Calculated properties

Compound  Space group  Case  Functional  Remark  Result  measured
Ba<sub>4</sub>TiIrO<sub>8</sub>  Cmmm  -  r2SCAN  -  sizes of spin moments (with spin-orbit coupling, Ir) 0.06 μB  -
monoclinic NiP2  C2/c  on the r2SCAN structure  G0W0@r2SCAN  -  calculated band gap 0.60 eV  optical gap 0.73 eV (298 K)
NiIr<sub>2</sub>Se<sub>5</sub>  Cmcm  -  r2SCAN+rVV10  -  field gradient's asymmetry (Ni) 0.28; field gradient Vzz (Ir) 10.5 ×10²¹ V/m²; field gradient's asymmetry (Ir) 0.01  -
Fe<sub>2</sub>PdPt  Cmmm  -  r2SCAN  -  field gradient Vzz (Pt) -7.08 ×10²¹ V/m²; field gradient's asymmetry (Pt) 0.82  -
GeSi<sub>2</sub>As<sub>3</sub>  C2/m  Se replacing As (Se<sub>As</sub>), Wyck. 4i, x/a = 0.04, y/b = 0, z/c = 0.33  DD-RSH-CAM  -  transition level above valence band (+1/0) 1.18 eV; transition level below conduction band (+1/0) 0.11 eV; transition level above valence band (0/-1) 1.23 eV; transition level below conduction band (0/-1) 0.06 eV  -
brannerite cadmium metavanadate  -  Cl replacing O (Cl<sub>O</sub>), Wyckoff position 4i (0.33, 0, 0.87), at the chemical potential limit that most favours the defect  r2SCAN with HSE06 band edges  further charges may be stable  formation energy with Fermi level in mid gap 0.29 eV  -
NaCu<sub>2</sub>MnBr<sub>6</sub>  C2/c  -  r2SCAN  -  Curie temperature 158 K; mean field temperature 185 K; Curie Weiss temperature 185 K; magnon bandwidth 32 meV  -
InMnLaS3  P2_1/m  -  r2SCAN+SOC  -  orbital moments (spins along [1 0 −0.14], Mn) 0.007 μB; orbital moments (spins along b, Mn) 0.007 μB  -